Computed values

* Zr2AgIn (No. 123): HSE06 (remark: without LO-TO splitting) highest zone-center phonon 179 cm⁻¹
* SrAuZn2Ga (Imm2): PET-MAD-S 1.6 (machine-learned potential) (remark: without LO-TO splitting) highest zone-center phonon 178 cm⁻¹
* SnCd5S2Te4 (No. 8): PET-OMAD-S (machine-learned potential) (remark: without LO-TO splitting) highest zone-center phonon 185 cm⁻¹
* BaHfN2O8 (No. 12): SevenNet-0+D3(BJ) (machine-learned potential) (remark: without LO-TO splitting) highest zone-center phonon 1088 cm⁻¹
* Al3BNP3 (Cm), at 6 GPa: MACE-MPA-0 (machine-learned potential) (remark: without LO-TO splitting) highest zone-center phonon 654 cm⁻¹
* In2Al3As3P2 (No. 160), at 3 GPa: GGA-PBEsol (remark: without LO-TO splitting) highest zone-center phonon 461 cm⁻¹
* In2AlAs3 (Cmc21): r²SCAN (remark: without LO-TO splitting) highest zone-center phonon 346 cm⁻¹
* Mg3CdTeS3 (No. 160): r²SCAN (remark: without LO-TO splitting) highest zone-center phonon 319 cm⁻¹
* TiTa2W3 (No. 123): r²SCAN (remark: without LO-TO splitting) highest zone-center phonon 272 cm⁻¹
* ZrS3 (P21/m): GFN1-xTB (tight binding) (remark: doubtful: it relaxed to a cell whose proportions differ from the given one's by over 8%; without LO-TO splitting) highest zone-center phonon 478 cm⁻¹; vs measured: highest zone-centre phonon 530 cm⁻¹ (ZrSe3 type, Ag mode, S-S pair stretch, Raman)
* SrAgZn (No. 44): GGA-PBEsol (remark: without LO-TO splitting) highest zone-center phonon 146 cm⁻¹
* BeMgCd2Te4 (No. 111), +0.8% biaxial strain in the (001) plane: r²SCAN (remark: without LO-TO splitting) highest zone-center phonon 385 cm⁻¹
* K2CuIrH6 (No. 164), +1% biaxial strain in the (0001) plane, other dimensions held: PBEsol+SOC (remark: without LO-TO splitting) highest zone-center phonon 1940 cm⁻¹
* Ba2TiSnO6 (Fm-3m): GGA-PBEsol (remark: without LO-TO splitting) highest zone-center phonon 752 cm⁻¹
* Ti3Mg2 (No. 166), -2.4% biaxial strain in the (0001) plane, other dimensions held: r²SCAN (remark: without LO-TO splitting) highest zone-center phonon 323 cm⁻¹
* Rb2KInBr4 (No. 10), -1% uniaxial strain along [001]: r²SCAN (remark: without LO-TO splitting) highest zone-center phonon 119 cm⁻¹
* InAl2NAs2 (No. 44), -2.25% biaxial strain in the (100) plane, other dimensions held: r²SCAN (remark: without LO-TO splitting) highest zone-center phonon 762 cm⁻¹
* NaClF (I4/mmm): r²SCAN (remark: without LO-TO splitting) highest zone-center phonon 484 cm⁻¹
* AuCrO2 (No. 194): GGA-PBEsol (remark: not the ground state; without LO-TO splitting) highest zone-center phonon 659 cm⁻¹
* TlCuS (No. 129): LDA (remark: without LO-TO splitting) highest zone-center phonon 280 cm⁻¹
* hafnium trisulfide (HfS3) (No. 11), +1% uniaxial strain along [100]: HSE06+D3 (remark: without LO-TO splitting) highest zone-center phonon 554 cm⁻¹; vs measured: unstrained HfS3 (P21/m): highest zone-centre phonon 524 cm⁻¹ (298 K, Ag mode, Raman)
* LaBrI2 (Cmcm), +3% biaxial strain in the (010) plane: HSE06+D3 (remark: without LO-TO splitting) highest zone-center phonon 157 cm⁻¹
* CaMgPH (P4/nmm): GGA-PBEsol (remark: without LO-TO splitting) highest zone-center phonon 915 cm⁻¹
* InGa3Al3P7 (R3m): r²SCAN (remark: without LO-TO splitting) highest zone-center phonon 475 cm⁻¹